{"compound": "ruthenium monosilicide", "space_group": "Pm-3m", "system": "in shear on (110) along [1-10], other stresses relaxed", "method": "r²SCAN", "remark": "past the first instability in r2SCAN", "ε⊥ (normal to the slip plane) at shear strain γ = 14% [%]": 2.9, "ε⊥ (normal to the slip plane) at shear strain γ = 15.9% [%]": 3.6, "ε⊥ (normal to the slip plane) at shear strain γ = 17.5% [%]": 4.2, "ε⊥ (normal to the slip plane) at shear strain γ = 19.2% [%]": 4.8, "ε⊥ (normal to the slip plane) at shear strain γ = 21% [%]": 5.4}
{"compound": "bare (111)-oriented palladium surface", "system": "surface Pd atom (bonded to 9 Pd, and to 2 C of the adsorbate; 0.1 Å above the adsorbate-free surface's top heavy atom) beside intact adsorbed acetylacetone (enol), coverage 0.95 per nm²", "method": "r²SCAN on r²SCAN+rVV10 geometries", "Bader atomic charge q(Pd) in the electronic ground state [e]": 0.06, "net Bader charge of the core-ionized palladium atom, core-hole charge included [e]": 0.23}
{"compound": "gallium arsenide", "system": "complex of a copper dopant on a gallium site and a hydrogen interstitial defect, charge -1, C3v symmetry, atom: the defect's H, with 1 As and 1 Cu as neighbours", "method": "r²SCAN", "largest eigenvalue of the on-site force-constant matrix (all other atoms held fixed) [eV/Å²]": 14.8, "intermediate principal value of the onsite force-constant tensor Φii (all other atoms clamped) [eV/Å²]": 0.55, "on-site IFC (softest axis, other atoms fixed) [eV/Å²]": 0.55, "ΔZPE (H − D, harmonic approximation) [meV]": 50}
{"compound": "amorphous indium-zinc oxide (5:1 In:Zn)", "system": "O atom (bonded to 3 In and 1 Zn at 2.02 to 2.20 Å), defect-free, quenched sample 4", "method": "r²SCAN with semicore states", "remark": "such values missed their lab check; a learned potential made the glass", "C_Q(¹⁷O) [MHz]": 2.44}
{"compound": "pristine m-HfO2(-111) surface", "system": "band of the antisymmetric C-H stretch of CH3 bonded to N (the highest in wavenumber of 3 such; 2 modes per cell) at the reacting site after the step SiMe2(NMe2)2 → SiMe2(NMe2)* + NMe2*, 1.3 nm² cell", "method": "PBEsol", "remark": "not checked against measurements; the product may have lower forms", "absolute IR intensity A per cell (E-field perpendicular to the surface) [km/mol]": 3.8}
{"compound": "gaseous TaH2Cl2", "system": "name: dichlorodihydridotantalum", "method": "binary-encounter-Bethe (BEB) theory on G0W0 levels//ωB97X-D3(BJ)", "remark": "not checked against measurements", "σ_ion (total, electron impact, 8 eV) [Å²]": 0.0178, "σ_ion (total, electron impact, 10 eV) [Å²]": 0.233, "σ_ion (total, electron impact, 12 eV) [Å²]": 0.482, "σ_ion (total, electron impact, 15 eV) [Å²]": 2.19, "σ_ion (total, electron impact, 20 eV) [Å²]": 5.51, "σ_ion (total, electron impact, 30 eV) [Å²]": 9.49}
{"compound": "anatase TiO2", "space_group": "I41/amd", "system": "N on O's site, net spin 0 μB at charge +1 and 1 μB at charge 0, in a metastable form at charge +1", "method": "r²SCAN", "remark": "one charge is never the lowest (negative U); a lower electronic state was found; such barriers missed their lab check, and real ones can be far lower", "classical electron trapping barrier from configuration-coordinate potential energy curves, defect charge +1 before capture [eV]": 0.80, "Marcus barrier height for electron trapping at the defect with charge +1 [eV]": 1.33}
{"compound": "alpha-alumina", "system": "complex of a carbon dopant on an aluminum site and a gallium dopant on an aluminum site, charge 0, spin 1/2, about C1 symmetry", "method": "DD-PBE0 on HSE06 geometries", "remark": "this charge is never the stable one", "spin population summed over all Al atoms [electrons]": 0.04, "spin population summed over all C atoms [electrons]": 0.68, "spin population summed over all Ga atoms [electrons]": 0.01, "spin population summed over all O atoms [electrons]": 0.27}
{"compound": "In cluster with 4 atoms on Ag(111)", "system": "lowest flat-lying form", "method": "r²SCAN+rVV10", "shortest In-In bond length in the cluster [Å]": 3.03, "minimum distance to surface Ag atoms [Å]": 2.80, "Bader net charge on the supported cluster (positive = electron-deficient) [e]": 0.78, "sum of the Hirshfeld spin moments of the cluster atoms [μB]": 0.0, "E_adh (vs. isolated cluster at its as-adsorbed geometry, positive if bound) [eV]": 5.80}
{"compound": "ZrN", "space_group": "Fm-3m", "system": "Cl on N's site at the coherent twin boundary through the cations on (111)", "method": "r²SCAN", "remark": "not checked against measurements; the reference site may not be converged", "E_seg at the site nearest the fault plane, negative for binding [eV]": -0.112, "change in fault energy per 1% of sites, estimated for a dilute random solid solution [mJ/m²]": 7.3}
{"compound": "the aqueous cleavage of the Si-Si bond of SiH2-Si on an edge of a ten-atom cage cut from silicon and capped with H, as on a (100) face (a cluster model of silicon) by water (helped by H3PO4)", "system": "3 further explicit waters, etchant at 1 mol/L, direct path with no adduct", "method": "ωB97M-V/C-PCM//B3LYP-D4", "remark": "this method missed its lab check; the change with temperature is unreliable", "log10 of the pseudo-first-order Eyring rate constant per bond in s⁻¹ at 80 °C and 1 mol/L etchant": -10.4, "log10 of the pseudo-first-order Eyring rate constant per bond in s⁻¹ at 160 °C and 1 mol/L etchant": -8.0}
{"compound": "Sb diffusion in bulk hcp Ru", "method": "r²SCAN", "remark": "this method missed its lab check", "relative stability of substitutional Sb (energy above the lowest-energy Sb state there) [eV]": 0.00, "E(Sb_Ru + V_Ru pair) − E(most stable Sb state there) [eV]": 2.16}
{"compound": "bixbyite yttrium oxide", "system": "complex of a zirconium dopant on an yttrium site and the yttrium vacancy, charge -1, spin 1/2, on the Y site with 6 O at a mean 2.28 Å and the Y site with 6 O at a mean 2.28 Å, about C1 symmetry, nucleus: Y with 6 O at 2.20 to 2.37 Å, 2.28 Å from the atom with the most spin", "method": "r²SCAN on HSE06 geometries", "remark": "this charge is never the stable one; the isotropic part lacks core polarization", "isotropic hyperfine constant a of yttrium-89 [MHz]": 7.76, "A_dip(⁸⁹Y) (A∥ = A_iso + 2A_dip) [MHz]": -0.18}
{"compound": "rupture of the Si–N linkage upon OH⁻ attack on SiF3–NHSi(NH2)3 (a molecular model of silicon nitride) in aqueous media", "system": "3 further explicit waters, etchant at 1 mol/L, associative path", "method": "PBE0-D3(BJ)/SMD//B3LYP-D4", "remark": "this method missed its lab check; ωB97M-V's Si-N barriers are far below those from measured etch rates", "activation free energy at 25 °C (largest rise from the reactants or any earlier minimum) [kJ/mol]": 53.1, "log10 of the pseudo-first-order Eyring rate constant per bond in s⁻¹ at 25 °C and 1 mol/L etchant": 3.5}
{"compound": "aqueous cleavage of the Si-O bond of Si(OH)2-O in the ring Si(OH)2O(SiH2O)3 (a cluster model of SiO2) by HO2⁻ (keeping its O-O bond)", "system": "3 further explicit waters, etchant at 1 mol/L, associative path", "method": "LC-ωPBE-D3(BJ)/SMD//B3LYP-D4", "remark": "this method missed its lab check; the change with temperature is unreliable", "log10 of the pseudo-first-order Eyring rate constant per bond in s⁻¹ at 80 °C and 1 mol/L etchant": 3.4}
{"compound": "HfSSe over HfSe2 (S, Hf and Se planes from the bottom up) at the AbC AcB/AbC BaC midpoint stacking", "system": "sites lettered from the bottom, anions in capitals, strained to a common lattice", "method": "r²SCAN+rVV10", "remark": "not checked against measurements", "total energy minus that of the AbC AcB-stacked structure [meV per unit cell]": 12.08, "vdW gap d_vdW (atomic plane to atomic plane) [Å]": 3.232, "out-of-plane potential difference (top minus bottom, in vacuum) [mV]": -58.3}
{"compound": "amorphous In-Ga-Zn oxide (In:Ga:Zn = 2:1:3)", "system": "Zn atom (neighbours O at 1.88, 1.92, 2.10 and 2.11 Å; nearest metal Zn at 2.76 Å; 2.46 Å from the defect) at interstitial H (charge +1; as a hydroxyl; nearest metals Zn at 2.4 Å, Zn at 2.5 Å, Zn at 2.6 Å, Ga at 2.9 Å and Zn at 3.2 Å)", "method": "r²SCAN", "remark": "not checked against measurements; a learned potential made the glass; includes a lasting rearrangement of the glass; without the cell's charged background, about 0.2 eV higher per unit of positive charge; with the core hole its sign may differ", "Zn 1s BE shift (initial state only) vs. mean Zn BE of the defect-free film [eV]": 0.09, "initial-state zinc 1s core-electron binding energy minus that of the same atom without the defect [eV]": 0.40}
{"compound": "aluminum nitride", "system": "complex of a scandium dopant on an aluminum site and the aluminum vacancy, charge -2, spin 1/2, about C1 symmetry, nucleus: Sc with 5 N at 1.93 to 2.72 Å, part of the defect, 4.36 Å from the atom with the most spin", "method": "PBEsol on HSE06 geometries", "integrated spin magnetization in the atom's Voronoi volume [electrons]": 0.002}
{"compound": "gaseous SiH3(OH)", "system": "name: silanol", "method": "binary-encounter-Bethe (BEB) theory on G0W0 levels//ωB97X-D3(BJ)", "remark": "not checked against measurements", "energy of the electron-impact ionisation cross-section maximum [eV]": 76}
{"compound": "amorphous In-Ga oxide (In:Ga = 1:5)", "system": "O atom (bonded to 3 Ga; 2.47 Å from the defect) at interstitial H (charge -1; as H on metal; nearest metals Ga at 1.5 Å, Ga at 2.3 Å, Ga at 2.9 Å, Ga at 3.3 Å and In at 3.4 Å)", "method": "r²SCAN", "remark": "such values missed their lab check; a learned potential made the glass; usually not the lowest form at this charge", "C_Q(¹⁷O) [MHz]": 5.54, "quadrupolar asymmetry": 0.65}
{"compound": "gaseous InCl3(NCMe)", "system": "name: (acetonitrile)trichloroindium", "method": "CCSD(T)//ωB97X-D3(BJ)", "remark": "not checked against measurements", "ionisation energy (vertical) [eV]": 10.93, "ionization energy (adiabatic) [eV]": 9.96, "EA (adiabatic, anion made up of loosely associated fragments) [eV]": 1.96, "anion vertical detachment energy (anion consists of loosely bound fragments) [eV]": 3.96}
{"compound": "HfZrO4", "space_group": "P21", "system": "Ba on Zr's site, an ordered alloy", "method": "HSE06", "remark": "this charge state isn't settled", "shortest Ba–O separation, defect charge +4 [Å]": 2.45, "off-center displacement of Ba (charge state +4) [Å]": 0.46, "shortest Ba–O separation, defect charge +2 [Å]": 2.43, "off-center displacement of Ba (charge state +2) [Å]": 0.44, "shortest Ba–O separation, defect charge 0 [Å]": 2.45, "off-center displacement of Ba (charge state 0) [Å]": 0.46}
{"compound": "CH3OH(a) → CH3(a) + OH(a) on Mo(321) precovered with 3.6 × 10¹⁴ N(CH3)2/cm²", "system": "1.11 nm² cell", "method": "rev-vdW-DF2", "remark": "not checked against measurements", "reaction energy E_rxn, non-interacting separate adsorbates [eV]": -2.18}
{"compound": "cobalt monosilicide", "space_group": "P2_13", "system": "B20 structure, in shear on (001) along [100], other stresses relaxed", "method": "RPBE", "remark": "not checked against measurements", "engineering shear strain at peak shear stress [%]": 18.5}